DFT results

RPBE gives Ge4Te3S in Pm-3m a volume per atom of 26.2 A^3/atom. Stillinger-Weber (force field) gives Cd4HgS5 in I-4m2 a C44 of 42.44 GPa, a Hill-averaged Poisson ratio of 0.249, a longitudinal wave speed cL in a polycrystal of 4.566 km s⁻¹, a transverse sound velocity vt of the polycrystalline aggregate of 2.640 km s⁻¹ and a Debye temperature derived from elastic moduli of 298.9 K.